Computed values

compound  space group  case  functional  heat of solution of Pd [eV]  heat of solution of Pd at saturation [eV]  change of volume by one atom of Pd [Å³]
trigonal Ni2Co7  P-31m  dilute Pd impurity  r²SCAN  0.24  0.28  5.2
orthorhombic AuTa5  Cmmm  dilute Pd impurity  r²SCAN  -0.70  0.11  -2.1
hexagonal Sc3Si5  P-62m  dilute Pd impurity  r²SCAN  -1.41  0.14  4.5
tetragonal FeMn2Ge5  P-4n2  dilute Pd impurity  r²SCAN  -0.21  0.67  10.5
monoclinic ZrHf5N6  C2/m  dilute Pd impurity  r²SCAN  1.37  1.86  2.9
MnFeCo2  P4/mmm  dilute Pd solute  r²SCAN  -0.11  0.67  7.6
Co21Sn2B6  Fm-3m  dilute Pd solute  r²SCAN  0.03  1.04  4.6